First-principles data

When CaPdGeO5 in No. 15 is calculated with r2SCAN, the field gradient Vzz (Ca) is 6.37 ×10²¹ V/m², the field gradient's asymmetry (Ca) is 0.24, the quadrupole coupling size (Ca) is 6.28 MHz, the highest NQR line (Ca) is 1.34 MHz, the field gradient Vzz (Ge) is 2.82 ×10²¹ V/m² and the field gradient's asymmetry (Ge) is 0.20.